crystal & space group & method & result \\
\hline
orthorhombic La2CuGa & Pmmn & DFT-r2SCAN & cell volume per atom 24.9 Å³ per atom \\
triclinic C18H4Cl4N4S4 & P-1 & r²SCAN with spin–orbit coupling & valence-band spin-splitting energy 0.00 meV; linear-in-k valence-band spin-splitting parameter 0.00 eV Å; conduction-band spin splitting Δ_c 0.00 meV; SOC-induced spin-splitting parameter α (conduction band) 0.00 eV Å \\
tetragonal La2TiPd9 & P4/mmm & DFT-r2SCAN & 11 component of the elastic stiffness tensor in Voigt notation 202 GPa; 12 component of the elastic stiffness tensor in Voigt notation 103 GPa; 13 component of the elastic stiffness tensor in Voigt notation 103 GPa; 33 component of the elastic stiffness tensor in Voigt notation 200 GPa; 44 component of the elastic stiffness tensor in Voigt notation 57.1 GPa; 66 component of the elastic stiffness tensor in Voigt notation 62.7 GPa \\
tetragonal FeRhIr2 & I4/mmm & DFT-r2SCAN & unscreened intraband plasma energy 5.75 eV; smallest principal Drude plasma energy ħω_p 5.16 eV; plasmonic quality factor −ε_1/ε_2 at 633 nm 0.28; absorptance averaged over the solar spectrum in the opaque limit 27 %; luminous transmittance of a 10 nm thick film 8 %; spectral extent of optical hyperbolicity 0.00 eV \\
orthorhombic Sr2YFe2AlO7 & Ima2 & r²SCAN+U & electric field gradient V_zz at Sr -3.82 ×10²¹ V/m²; (V_xx − V_yy)/V_zz at the Sr site 0.47; magnitude of the Sr quadrupole coupling constant 28.2 MHz; highest-frequency Sr NQR line 4.62 MHz; electric field gradient V_zz at Y -6.10 ×10²¹ V/m²; (V_xx − V_yy)/V_zz at the Y site 0.18 \\
orthorhombic RaGdCuS3 & Cmcm & DFT-r2SCAN & magnitude of m_s(Gd) with SOC 6.92 μB \\
trigonal Ca2Ir12P7 & P-3 & DFT-r2SCAN & electric field gradient V_zz at Ca -0.05 ×10²¹ V/m²; (V_xx − V_yy)/V_zz at the Ca site 0.00; magnitude of the Ca quadrupole coupling constant 0.052 MHz; highest-frequency Ca NQR line 0.011 MHz \\
ScCu2Zn2Ga2 & C2/m & DFT-r2SCAN & real dielectric function ε_1(633 nm) -4.8; absorptive part ε_2 of the complex permittivity for 633 nm light 21 \\